Simulation summary

compound  space group  case  expt.  method  remark  result
Fe6CGe2  P-62m  -  -  r2SCAN  -  polycrystalline shear wave velocity 3.056 km s⁻¹; ΘD (elastic) 456.7 K
Al5Cu3  C2/m  -  -  SevenNet-0 (machine-learned potential)  -  average volume per atom 14.2 Å3/atom
InRbP  C2/m  -  -  HLE17  -  me* 0.29 m_e
Ge4STe3  R3m  -  -  PBEsol  doubtful: the gap is so narrow that the bands may be inverted  hole effective mass mh* harmonically averaged over directions 0.082 m_e
Au2MnCd  Fm-3m  -  -  PBEsol  -  compression modulus 126 GPa
PtNi  P2/m  uniaxially strained by +3% along [001], zero transverse strain  unstrained Pt0.5Ni0.5 (alloy, disordered fcc, Fm-3m): band gap = 0 eV (a metal, no gap)  HSE06  -  calculated VBM–CBM gap 0.00 eV
C10H8Br2F2N2Pd  P-1  -  -  r2SCAN+rVV10  doubtful: it includes the strain energy of another functional's geometry  E_f -0.24 eV per atom
VAgF6  R-3  -  -  PET-MAD-S 1.6+D3(BJ) (machine-learned potential)  -  lowest ω_opt(Γ) (< 0 if imaginary) 86.36 cm⁻¹
Sr2HfTiO6  I4/m  +4.5% shear strain between [001] and [110]  -  HSE06  -  mean nearest-neighbor separation 2.097 Å; minimum distance from Sr to its nearest neighbors 2.598 Å; distance from strontium to the furthest atom in its first coordination sphere 3.185 Å
SnCd4S3Te2  R3m  -  -  PET-MAD-S 1.6 (machine-learned potential)  doubtful: it includes the strain energy of another functional's geometry  E_f -0.52 eV per atom
Cs4KCuO2S  P4/mmm  -  -  SevenNet-l3i5 (machine-learned potential)  -  average volume per atom 34.9 Å3/atom
Cu7Ni2  Immm  -  -  optPBE-vdW  doubtful: it includes the strain energy of another functional's geometry  E_f 0.04 eV per atom
PbCoIrMn  F-43m  keeping the MnIrCoGe lattice  -  PET-OMat-S (machine-learned potential)  -  compression modulus 351 GPa
Ca2Ag5Al2  P4/mmm  -  -  HSE06  doubtful  DOS near EF (about ±0.2 eV) 0.338 states/eV per atom
Ag7Cd  Fm-3m  -  -  HSE06  -  compression modulus 85 GPa
InAl2Ru12  I4/m  -  -  rSCAN  doubtful: the average over energy may be far from the value at the Fermi level itself, and can even change the other way  DOS near EF (about ±0.4 eV) 1.124 states/eV per atom